Computed values

At the DFT-PBEsol level, Au-site Cu (14-fold site) in tetragonal CaAu<sub>6</sub>Si<sub>2</sub> [P4/mmm] (substitution level 1/24) shows a density of states N(E) averaged over approximately E<sub>F</sub> ± 0.4 eV of 0.299 states/eV per atom.
According to r2SCAN+D3(BJ), Ag substituting for Mg in SrMg2Cu2Sn2 [R-3m] (1 in 8) (remark: doubtful: this method may have relaxed the cell to another structure than the given one) has a density of states N(E) averaged over approximately E<sub>F</sub> ± 0.4 eV of 0.233 states/eV per atom.
At the DFT (r2SCAN) level, Ga-site Mg (site 1 of 2) in monoclinic In<sub>2</sub>Ga<sub>3</sub>AlAs<sub>6</sub> [P2] (substitution level 1/6) shows a theoretical widest gap in the density of states around E<sub>F</sub> of 0.706 eV and a theoretical energy of the lowest unoccupied state relative to the highest occupied state of 0.000 eV.
At the DFT-PBEsol level, the (100) surface of CoPTe [P21/c] (11.5 Å film) shows an average nearest-neighbor distance of 2.253 Å, a film thickness measured between the outermost atomic centers of 9.619 Å and a shortest interatomic distance of 2.068 Å.
According to rev-vdW-DF2, rhombohedral Bi<sub>2</sub>SbTe [R-3m] has a density of states N(E) averaged over approximately E<sub>F</sub> ± 0.2 eV of 0.659 states/eV per atom and an average Fermi velocity of 9.938 10⁵ m/s.
At the rVV10 level, Ga-site Ge (12-fold site) in tetragonal HfIrGa<sub>5</sub> [P4/mmm] (20% Ge-doped) shows a density of states N(E) averaged over approximately E<sub>F</sub> ± 0.4 eV of 0.361 states/eV per atom.
According to HISS+SOC, a (010)-oriented film of LaYIrGa (film thickness ~10 Å, plane indexed on the ordered lattice, Al replacing the outermost Ga atoms) has a density of states N(E) averaged over approximately E<sub>F</sub> ± 0.2 eV of 0.579 states/eV per atom.
According to hybrid DFT (HSE06), cubic TiTaW<sub>2</sub> [F-43m] (remark: doubtful: it includes the strain energy of another functional's geometry) has a ΔH<sub>f</sub> of 0.0 eV/atom.